Computed values

tetragonal WPt6Ag in P4/mmm, Mg atom occupying an Ag lattice site (Mg_Ag), substituted fraction x = 1/4 by HSE06 -> substitution energy -2.59 eV
LiNbO3-type ZnSnO3, W atom occupying a Zn lattice site (W_Zn), substituted fraction x = 1/8 by HSE06 (remark: doubtful: the moment doesn't fit the electron count, so bands are partly filled on this k-mesh) -> computed widest gap near the Fermi level 2.726 eV, computed gap between filled and empty levels 0.000 eV, net spin moment of the cell 3 μB, largest spin moment on one atom 1.657 μB; vs expt.: undoped ZnSnO3 (R3c): band gap = 3.4 eV
orthorhombic MgNi2H3 in Cmce by PBEsol -> volume 7.5 Å³/atom
Ru4Zn2GaGe in P4/mmm, Si substituting for Ge, 1 in 4 by r²SCAN+D3(BJ) (remark: doubtful: it includes the strain energy of another functional's geometry) -> substitution energy -0.87 eV
CaAg2S2 in P-3m1, (11-20) surface, 6.2 Å film by GW (G₀W₀@r²SCAN) -> computed smallest direct gap 2.608 eV
tetragonal La2GeMoO8 in I-4, neutral Ge vacancy (V_Ge), 48-atom simulation cell by r2SCAN -> net spin moment of the cell 4 μB, largest spin moment on one atom 0.794 μB
orthorhombic CsRbLi2Cd2Te4 in C222 by MS2 -> hole mass (harmonic mean over directions) 0.591 m_e
U2Ir2Sn in P4/mbm, (100) surface, 7.6 Å film by r2SCAN (remark: doubtful) -> surface energy 1.61 J/m2